When the etch step (*Si)CF3 → *SiF + CF2(g) (CF2 leaving; once the site has reacted with 2 F2; C in place of the reacting Si atom) on dimerized Si(100)-(2×1) with one terminal Si-F bond per dimer atom (simulation cell of 1.18 nm²) is calculated with HSE06-D3(BJ)//r2SCAN+rVV10 (remark: r2SCAN+rVV10 missed its lab check on barriers; a lower path may exist; other bonds change too; the saddle covers only part of the step), the forward barrier height ΔE‡ is 1.50 eV and the overall reaction barrier, taken as the greatest climb from any state to a later one on the energy profile including desorption is 1.50 eV. When the gas-phase dissociation Ir(CO)4 → Ir(CO)3 + CO is calculated with B2GP-PLYP-D3(BJ)//ωB97X-D3(BJ) (remark: not checked against measurements), the bond dissociation energy D_0 is 1.43 eV. We ran BEEF-vdW on rescaled rev-vdW-DF2 geometries on titanium replacing one silicon atom 4.5 Å beneath the tetragonal MoSi2(110) surface terminated by molybdenum and silicon (remark: the same calculation in rev-vdW-DF2 missed its lab check on pure metals) and found that its E_sub (Ti replacing Si, solid Ti and Si as references) is 0.88 eV. We ran r2SCAN+rVV10 on polar orthorhombic (Pca21) Hf0.5Zr0.5O2 with Ca on 9.38% of the cation sites and compensating vacancies on 4.69% of the O sites (zero external stress, random alloy modelled by one Zr15Hf14Ca3O61 SQS) (remark: not checked against measurements; a more distorted form of the stress-free polar phase is lower) and found that its ε∞ (mean) is 4.68.